Calculations on ordered W0.5Mo0.5Se2 (space group P-6m2, No. 187) with PBE+D3(BJ) yield a total (electronic + ionic) dielectric constant of 14.
With DFT (PBEsol), we obtain for ordered Al0.5Ga0.5N (space group P3m1, No. 156) (2 + 2 superlattice) a total (electronic + ionic) dielectric constant of 9.
With DFT (PBEsol), we obtain for TiSnO4 (space group Pmma) (2 + 2 superlattice) a total (electronic + ionic) dielectric constant of 56.
Calculations on ordered W0.5Mo0.5S2 (space group P-6m2, No. 187) with PBE+D3(BJ) yield a total (electronic + ionic) dielectric constant of 12.